When adsorbed NO on Si-terminated IrSi(011), with lattice axes ordered b < a < c (supercell area of 1.57 nm²) is calculated with r2SCAN+rVV10//rev-vdW-DF2 (remark: not checked against measurements; the surface itself rearranges; may be too high, as it was run without spin), the average adsorption energy per adsorbate at a coverage of 6.4 nm⁻² (negative if bound) is -1.77 eV and the average adsorption energy per adsorbate at a coverage of 7.6 nm⁻² (negative if bound) is -1.60 eV.

We ran rev-vdW-DF2 with HSE06 band edges on In<sub>Ge</sub> in zinc-blende GeSi (F-43m) (each chemical potential set to the energy per atom of the pure element) (remark: not checked against measurements) and found that its midgap formation energy is 1.23 eV and its stable charge state q at midgap E<sub>F</sub> is -1 e.

When intact adsorbed AlCl3 on amorphous InGaZnO4 with 6.9 OH per nm² (coverage 0.86 per nm²) is calculated with r2SCAN on r2SCAN+rVV10 geometries (remark: one small patch, and a learned potential made the glass; the surface is metastable, as it has a lower form; a bond of the surface opens), the ΔE<sub>vac</sub> relative to the adsorbate-free surface is 0.88 eV.

When Si on Hf's site in monoclinic HfO2 (P21/c) (charge -1, spin 1/2, about C1 symmetry, nucleus: O with 1 Si at 1.67 Å and 2 Hf at 2.10 to 2.18 Å, 1.67 Å from the atom with the most spin) is calculated with HSE06 hybrid DFT, the ¹⁷O isotropic hyperfine coupling constant is -49.4 MHz, the oxygen-17 anisotropic hyperfine constant b, defined by A∥ = a + 2b is -9.12 MHz, the ¹⁷O C<sub>Q</sub> is -2.98 MHz, the asymmetry parameter η is 0.61, the spin-up minus spin-down electron count in the atom's Voronoi cell is 0.054 electrons and the local s-channel spin population (PAW-sphere projection) is 0.006 electrons.

We ran r2SCAN meta-GGA on B segregated at the Σ7 (21-30)[0001] symmetric tilt grain boundary in hcp Ru (Ru-site substitution, d = 0.6 Å from the GB plane, GB area per solute 0.61 nm²) (remark: this method missed its lab check) and found that its segregation energy relative to an interstitial site in bulk Ru (negative = favorable segregation) is -1.27 eV.

We ran CCSD(T)//ωB97X-D3(BJ) on the gas-phase dissociative electron attachment e⁻ + MoEtCl3 → MoCl3 + C2H5⁻ (remark: not checked against measurements) and found that its thermochemical threshold E<sub>th</sub>(0 K) is 2.43 eV.

When an inhibitor layer of pivalic acid (bound by tBuCOOH + NH2* → C5H9O2* + NH3) on amorphous Si<sub>3</sub>N<sub>4</sub>, surface groups: 4.3 NH<sub>2</sub>/nm² + 4.3 NH/nm² (surface cell area 1.16 nm²) is calculated with HSE06-D3(BJ)//r2SCAN+rVV10 (remark: r2SCAN+rVV10 missed its lab check on layers' densities and losses; one patch of a glass that a learned potential made; the slab has a lower form), the reaction energy per added molecule from 0 to 0.9 per nm² is -0.87 eV, the reaction energy per added molecule from 0.9 to 1.7 per nm² is -0.72 eV, the reaction energy per added molecule from 1.7 to 2.6 per nm² is -0.62 eV, the reaction energy per added molecule from 2.6 to 3.4 per nm² is -0.22 eV and the reaction energy per added molecule from 3.4 to 4.3 per nm² is 2.62 eV.

When the reaction HCl(g) → HCl(surface, split or whole) on rearranged form of amorphous SiO2 with OH, after adsorbing 4.1 HCl per nm² (1.45 nm² cell) is calculated with r2SCAN+rVV10 (remark: not checked against measurements; a rebuilt layer, which a real surface needn't reach; one patch of a glass that a learned potential made), the cumulative average reaction energy up to this coverage, starting from zero is -0.51 eV and the avg. reaction energy, initial coverage 2.8 nm⁻², final coverage as stated is -0.41 eV.

When t-ZrO<sub>2</sub>:Mg (P42/nmc) with 3.12% Mg on the cation sublattice and 1.56% charge-compensating V_O on the O sublattice (epitaxially strained to the (001) plane of the polar phase at -1% biaxial strain, in its own lowest-energy orientation, single Zr<sub>31</sub>MgO<sub>63</sub> SQS) is calculated with GGA-PBEsol (remark: the same calculation in r2SCAN+rVV10 missed its lab check), the energy relative to the polar o-phase (Pca2_1) film is 14.7 meV per formula unit.

We ran LAK on r2SCAN geometries on an In atom (neighbours O at 2.06, 2.09, 2.13, 2.16 and 2.35 Å; nearest metal In at 3.24 Å; 2.16 Å from the defect) at an O vacancy (charge +1; the missing O was bonded to 3 In; nearest metals In at 1.8 Å, In at 2.0 Å, In at 2.2 Å, In at 3.6 Å and In at 3.6 Å) in amorphous indium-zinc oxide (5:1 In:Zn) (remark: a learned potential made the glass; this form is never the stable one in HSE06) and found that its l = 0 component of the spin population in the atom's PAW augmentation sphere is -0.003 electrons, its l = 1 projected spin population in the atom's PAW augmentation sphere is 0.006 electrons and its n<sub>d</sub>↑ − n<sub>d</sub>↓ in the atom's PAW sphere is 0.010 electrons.

We ran r2SCAN meta-GGA on In impurity in the Σ5 (001) twist GB of fcc Cu (one impurity atom per 0.64 nm²) (remark: not checked against measurements) and found that its solute segregation energy at the fracture surface, lowest-energy site of both surfaces, relative to a substitutional site in bulk Cu (negative means attraction to the surface) is -1.27 eV.

When adsorbed I atom on HfN(100) with mixed Hf–N termination is calculated with optB88-vdW//rev-vdW-DF2 (remark: the same calculation in rev-vdW-DF2 missed its lab check on binding energies; the program warned about an electronic state), the harmonic Gibbs free energy of adsorption at 10 Pa and 200 °C is -2.83 eV, the harmonic Gibbs free energy of adsorption at 10 Pa and 300 °C is -2.63 eV and the harmonic Gibbs free energy of adsorption at 10 Pa and 400 °C is -2.42 eV.

We ran ωB97M-V/SMD//B3LYP-D4 on the second transition state in the aqueous oxidation of the Si-H bond of SiF3-H by HO2⁻ (3 further explicit waters, etchant at 1 mol/L, multistep oxidation; at this point: H-O forms, Si-H breaks and O-O breaks) (remark: probably too high, as this functional overestimates saddles with a long O-O bond) and found that its Wiberg bond index of the Si–H bond to the leaving group is 0.46, its IAO charge on the central Si atom is 1.90 e and its IAO atomic charge on the departing H atom is -0.12 e.

When a peroxide O-O bond arising from self-trapping of holes (net charge +2) in amorphous In-Ga-Zn-O with [In]:[Ga]:[Zn] = 3:2:1 (on atoms within a few Å of an O site at the top of the valence band, originally bonded to Zn at 1.90 Å, Ga at 1.90 Å, Zn at 1.97 Å, In at 2.18 Å, Fermi level at the conduction band minimum, against the perfect film) is calculated with r2SCAN meta-GGA (remark: a learned potential made the glass; not checked against measurements, and a related check on crystals missed; one site in one model; the holes would rather be in the valence band), the defect formation energy E^f[X^q] for q = +2 is 2.73 eV.

We ran CCSD(T)//ωB97X-D3(BJ) on ion-pair production in the gas phase (e + SiF<sub>3</sub>O → SiOF<sub>2</sub>⁺ + F⁻ + e) (remark: not checked against measurements) and found that its thermochemical threshold E<sub>th</sub>(0 K) is 12.52 eV.

When a shorted capacitor of wurtzite Al0.67Sc0.33N (0001) between Pt(111) electrodes (8 cation planes thick, ordered alloy with zigzag chains of the rarer cation, fcc Pt strained to fit the film, single domain, with 1 N added for each outermost cation at its top interface, polarized toward the top interface, at the interface that the polarization points toward) is calculated with r2SCAN+rVV10 (remark: not checked against measurements), the interlayer spacing between the last cation layer of the film and the first electrode layer is 3.29 Å, the electrode rumpling (first atomic layer) is 0.27 Å, the electrode Bader charge (half nearest the interface) is 2.49 e/nm², the average atoms-in-molecules (AIM) charge q(N) of the film's outermost nitrogen is -1.46 e and the maximum protrusion of film nitrogen beyond the film's outermost cations is 2.07 Å.